{"formula": "a single Ta adatom on Al(111) under 1.5% of biaxial tension", "xc": "r2SCAN+rVV10", "distance to the nearest Al atom (at the easiest hop's saddle) [Å]": 2.47, "height above the clean surface's outermost atom (at the easiest hop's saddle) [Å]": 1.70, "magnitude of its Hirshfeld spin moment (at the easiest hop's saddle) [μB]": 1.20}